Calculations on Mg1 O6 Sn2 Zn1 [R3, rhombohedral] with GGA-PBE yield a mean electronic relative permittivity of 4.348 and a long-wavelength refractive index (mean over directions) of 2.085. Calculations on Ge2 N4 Sn1 [P2₁/m, monoclinic] with GGA-PBEsol (remark: doubtful) yield a mean electronic relative permittivity of 5.733 and a long-wavelength refractive index (mean over directions) of 2.394. Calculations on Cs3KCl4 [Im-3m] with GGA-PBE yield a mean electronic relative permittivity of 2.693, a long-wavelength refractive index (mean over directions) of 1.641 and a birefringence (extraordinary less ordinary index) of 0.000. With GGA-PBEsol, we obtain for hexagonal ZnS a mean electronic relative permittivity of 5.993, a long-wavelength refractive index (mean over directions) of 2.448 and a birefringence (extraordinary less ordinary index) of 0.026. Experiment gives ZnS (cubic, F-43m) an electronic permittivity of 5.13. Experiment gives ZnS (phase not stated) a refractive index of 2.4 (approximate). Experiment gives ZnS (wurtzite, P63mc) a size of the birefringence of 0.02. With GGA-PBEsol, we obtain for F6 Sc1 Y1 [Fm3̄m, cubic] a mean electronic relative permittivity of 2.104, a long-wavelength refractive index (mean over directions) of 1.451 and a birefringence (extraordinary less ordinary index) of 0.000. Calculations on PbZrO3 [P4mm] with GGA-PBEsol yield a mean electronic relative permittivity of 6.202, a long-wavelength refractive index (mean over directions) of 2.490 and a birefringence (extraordinary less ordinary index) of -0.073. Experimentally, PbZrO3 (Pbam) has an electronic permittivity of 4.8 and a refractive index of 2.2 (at 589 nm, greatest principal value). With GGA-PBE, we obtain for Al1 Cs1 O1 S1 [Imma, orthorhombic] a mean electronic relative permittivity of 3.551 and a long-wavelength refractive index (mean over directions) of 1.885. Calculations on Hf1 O6 Pb2 Ti1 [I4/m, tetragonal] with GGA-PBE yield a mean electronic relative permittivity of 7.302. Calculations on Al3 As5 Ga2 [Imm2, orthorhombic] with GGA-PBEsol (remark: doubtful) yield a mean electronic relative permittivity of 11.07 and a long-wavelength refractive index (mean over directions) of 3.327. With GGA-PBEsol, we obtain for TaNbP2O10 [P4mm] a mean electronic relative permittivity of 4.155, a long-wavelength refractive index (mean over directions) of 2.038 and a birefringence (extraordinary less ordinary index) of 0.026. Calculations on BaSrTiPbO6 [Pmm2] with GGA-PBE yield a mean electronic relative permittivity of 5.559 and a long-wavelength refractive index (mean over directions) of 2.358. Calculations on Cu4 O1 Se1 [P4̄3m, cubic] with GGA-PBE (remark: doubtful) yield a mean electronic relative permittivity of 8.968 and a long-wavelength refractive index (mean over directions) of 2.995. With r2SCAN+D3(BJ), we obtain for SiGe2N4 [I-42d] a mean electronic relative permittivity of 4.992. With GGA-PBEsol, we obtain for C6 Ge2 Pb1 Si3 [P31m, trigonal] a mean electronic relative permittivity of 8.553 and a long-wavelength refractive index (mean over directions) of 2.925. With GGA-PBEsol, we obtain for Li4 O1 S1 [P4/mmm, tetragonal] a mean electronic relative permittivity of 3.651. Calculations on CsO [Immm] with GGA-PBEsol yield a mean electronic relative permittivity of 3.289 and a long-wavelength refractive index (mean over directions) of 1.814. Calculations on Mo1 O5 Sn1 [Pmc2₁, orthorhombic] with GGA-PBEsol yield a mean electronic relative permittivity of 3.953 and a long-wavelength refractive index (mean over directions) of 1.988. With r2SCAN+D3(BJ)-ATM, we obtain for Ge1 O8 Si3 [P1, triclinic] a mean electronic relative permittivity of 2.060 and a long-wavelength refractive index (mean over directions) of 1.435. Calculations on Lu3 O6 Y1 [R3, rhombohedral] with GGA-PBEsol yield a mean electronic relative permittivity of 4.148, a long-wavelength refractive index (mean over directions) of 2.037 and a birefringence (extraordinary less ordinary index) of -0.107. With GGA-PBEsol, we obtain for As2 Ca3 O8 [R3̄m, rhombohedral] a mean electronic relative permittivity of 3.544, a long-wavelength refractive index (mean over directions) of 1.883 and a birefringence (extraordinary less ordinary index) of 0.017. With GGA-PBEsol, we obtain for O3 Sc1 Y1 [Cm, monoclinic] a mean electronic relative permittivity of 4.435 and a long-wavelength refractive index (mean over directions) of 2.106. With GGA-PBEsol, we obtain for Zn2SeS [P-4m2] a mean electronic relative permittivity of 6.717 and a long-wavelength refractive index (mean over directions) of 2.592. Calculations on Br9 Cs3 Sb2 [P3̄m1, trigonal] with GGA-PBEsol yield a mean electronic relative permittivity of 4.613 and a long-wavelength refractive index (mean over directions) of 2.148. Calculations on BaSrZrTiO6 [F-43m] with LDA yield a mean electronic relative permittivity of 5.511, a long-wavelength refractive index (mean over directions) of 2.348 and a birefringence (extraordinary less ordinary index) of 0.000. With GGA-PBE, we obtain for Ag2 Bi2 Cs1 K3 [Pm, monoclinic] (remark: doubtful) a mean electronic relative permittivity of 8.436 and a long-wavelength refractive index (mean over directions) of 2.905. Calculations on KRbSn2O3 [R-3m] with GGA-PBE (remark: doubtful) yield a mean electronic relative permittivity of 4.783 and a long-wavelength refractive index (mean over directions) of 2.187. With AM05, we obtain for willemite-II Si₃N₄ a mean electronic relative permittivity of 4.736, a long-wavelength refractive index (mean over directions) of 2.176 and a birefringence (extraordinary less ordinary index) of 0.000. As measured, Si3N4 (amorphous) has an electronic permittivity of 3.8. As measured, Si3N4 (phase not stated) has a refractive index of 2.03 (at 589 nm). With GGA-PBEsol, we obtain for Al1 C2 V1 [P6₃mc, hexagonal] (remark: doubtful) a mean electronic relative permittivity of 18.46. Calculations on Cd3Mg2ZnTe6 [P31m] with GGA-PBEsol (remark: doubtful) yield a mean electronic relative permittivity of 7.432 and a long-wavelength refractive index (mean over directions) of 2.726. With LDA, we obtain for fluorite-type MgF₂ a mean electronic relative permittivity of 2.126, a long-wavelength refractive index (mean over directions) of 1.458 and a birefringence (extraordinary less ordinary index) of 0.000. Measurements on MgF2 (P42/mnm) find a refractive index of 1.39 (at 500 nm, wavelength approximate) and a size of the birefringence of 0.012 (single crystal, green light, optically positive). Measurements on MgF2 (rutile, P42/mnm) find an electronic permittivity of 1.9. Calculations on Al2 Ga1 In1 N6 Y2 [P1, triclinic] with GGA-PBE yield a mean electronic relative permittivity of 6.044 and a long-wavelength refractive index (mean over directions) of 2.458. Calculations on InAlO3 [R-3c] with GGA-PBE yield a mean electronic relative permittivity of 4.055 and a long-wavelength refractive index (mean over directions) of 2.014.